DFT results

formula  symmetry  system  method  remark  result
V2WSiGe5  P1  -3.6% uniaxial strain along [010], other dimensions held  PET-MAD-S 1.6 (machine-learned potential)  -  E_strained − E_unstrained 19.71 meV atom⁻¹; longitudinal stress in uniaxial tension (+) or compression (−) -13.17 GPa
Au₂CaGeS₂Se₂  C2  -2.4% (100) biaxial strain  MACE-MPA-0+D3(BJ) (machine-learned potential)  -  E_strained − E_unstrained 3.069 meV atom⁻¹; average in-plane normal stress (+ tensile, − compressive) -0.879 GPa
TlSe-type GaInSe₂  I4/mcm  ε_[110] = +0.8%, uniaxial  DFT (LDA)  -  E_strained − E_unstrained 0.211 meV atom⁻¹; longitudinal stress in uniaxial tension (+) or compression (−) 0.347 GPa
W₇Ta  C2/m  ε_[100] = +0.8%, uniaxial  GFN1-xTB (tight binding)  -  E_strained − E_unstrained 1.638 meV atom⁻¹; longitudinal stress in uniaxial tension (+) or compression (−) 3.901 GPa
GeSiC  I4̄m2  +3% (001) biaxial strain, out-of-plane dimension fixed  MACE-MPA-0 (machine-learned potential)  doubtful: it relaxed to a cell whose proportions differ from the given one's by over 8%  E_strained − E_unstrained 19.12 meV atom⁻¹; average in-plane normal stress (+ tensile, − compressive) 6.671 GPa
Ga₂Hg₂Sr  P4/nmm  -1% (110) biaxial strain  DFT-PBEsol  -  E_strained − E_unstrained 1.796 meV atom⁻¹; average in-plane normal stress (+ tensile, − compressive) -1.039 GPa
IrLaBa₂O₆  C2/m  +1% (001) biaxial strain, out-of-plane dimension fixed  CHGNet 0.3.0 (machine-learned potential)  -  E_strained − E_unstrained 1.732 meV atom⁻¹; average in-plane normal stress (+ tensile, − compressive) 1.998 GPa
Al₂Ga₂NP₃  P3m1  ε_[0001] = +1.5%, uniaxial  GFN1-xTB (tight binding)  -  E_strained − E_unstrained 1.709 meV atom⁻¹; longitudinal stress in uniaxial tension (+) or compression (−) 1.827 GPa
RhCs₃F₆  C2/m  [010] axis strained by +2%, remaining dimensions unchanged  SevenNet-0 (machine-learned potential)  -  E_strained − E_unstrained 1.016 meV atom⁻¹; longitudinal stress in uniaxial tension (+) or compression (−) 0.718 GPa
Al₂In₃P₂Sb₃  R3m  ε_[11̄00] = -1.2%, uniaxial  PET-OMat-S (machine-learned potential)  -  E_strained − E_unstrained 0.837 meV atom⁻¹; longitudinal stress in uniaxial tension (+) or compression (−) -0.771 GPa
Bi₃Se₄  R3̄m  ε_[0001] = -2%, uniaxial  GFN1-xTB (tight binding)  doubtful: it relaxed to a cell whose proportions differ from the given one's by over 8%  E_strained − E_unstrained 0.783 meV atom⁻¹; longitudinal stress in uniaxial tension (+) or compression (−) -0.487 GPa
YGdP₂  R3̄m  -2.4% (0001) biaxial strain  PET-OMat-S (machine-learned potential)  -  E_strained − E_unstrained 12.00 meV atom⁻¹; average in-plane normal stress (+ tensile, − compressive) -3.530 GPa
InGaB4As6  Cm  -2% uniaxial strain along [001]  DFT-r2SCAN  -  E_strained − E_unstrained 4.465 meV atom⁻¹; longitudinal stress in uniaxial tension (+) or compression (−) -4.177 GPa
γ′-AlNi₃  -  -2% (001) biaxial strain  PET-OMat-S (machine-learned potential)  -  E_strained − E_unstrained 6.454 meV atom⁻¹; average in-plane normal stress (+ tensile, − compressive) -4.866 GPa
InNi₂  Pnma  ε_[001] = +0.5%, uniaxial  PET-MAD-S 1.6 (machine-learned potential)  -  E_strained − E_unstrained 0.164 meV atom⁻¹; longitudinal stress in uniaxial tension (+) or compression (−) 0.764 GPa
SnIn₂S  I4̄2d  +4.5% (001) biaxial strain, out-of-plane dimension fixed  DFT-PBEsol  -  E_strained − E_unstrained 30.83 meV atom⁻¹; average in-plane normal stress (+ tensile, − compressive) 3.277 GPa